Computed values

Ir thermal ALD (Ir(EtCp)(COD)/purge/O2/purge) on Ir(211), doses: 10 Pa for 2 s then 100 Pa for 10 s, with 5 s purges, cod: 1,5-cyclooctadiene | a mean-field microkinetic model on rev-vdW-DF2 (worse than guessing on published processes) (remark: this model missed its lab check; every site acts as a step edge in the model; the precursor already loosens a ligand as it lands; the model has no sink for the precursor's carbon, so any that stays limits growth; crowding rests on a rough rule; etching; that may be false, as this functional puts deposition too far uphill; the outcome rests on a by-product's vapour pressure, which is very unsure; etching may be this functional's error) | net Ir growth per cycle at 400 °C -5.3 atoms/nm²